First-principles data

BaF₆Os (R3̄m); HSE06 (remark: doubtful); electron effective mass: 5.79 m_0
Sr2Ag2PBi (P3m1), (11-20) surface, 9.3 Å film; HSE06; calculated lowest direct band-gap energy E_dir: 1.121 eV
(100) N₅Zr₄ surface (I4/m), 10.8 Å thick film; r2SCAN; mean nearest-neighbour (NN) spacing: 2.104 angstrom; separation of the film's two opposite outermost atomic planes: 10.13 angstrom; minimum nearest-neighbour distance: 1.977 angstrom
FeAl (Pm-3m), Pd substituting for Al, 1 in 16; PBEsol; unit-cell parameter a: 2.851 angstrom; ⟨d⟩ from the doped site to its 8 NNs: 2.494 angstrom; change in average atomic volume: 0.589 %
(110) Mg₃Pd₄Ta surface (P4/mmm), 8.3 Å thick film; r2SCAN; calculated bandgap: 0.00 eV
B₂Co₂Nb (Cmc2₁); r2SCAN; atomic volume: 9.6 Å^3/atom
GePd₂ (P31m), Ga substituting for Pd (Ga_Pd) (11-fold site), 1 in every 18 substituted; PBEsol; substitution energy E_sub: 0.60 eV
Ir₄NiRh₄, (110)-cut slab, about 11 Å thick, orientation given in the ordered crystal's axes, with platinum in place of the outermost iridium; PBEsol; DOS within ~0.2 eV of EF: 1.332 states/eV per atom
BaPo (Fm-3m), (110) surface, 7.5 Å film; PBEsol; calculated bandgap: 0.71 eV
Au₂Te₂Y₇ (Imm2); r²SCAN+SOC; DOS within ~0.4 eV of EF: 0.835 states/eV per atom
(311) GaRh₃ surface (Pm3̄m), 11.4 Å thick film; r2SCAN; specific surface energy: 2.00 J/m²
Ga₂MgZn₆ (Immm); r2SCAN; DOS within ~0.2 eV of EF: 0.303 states/eV per atom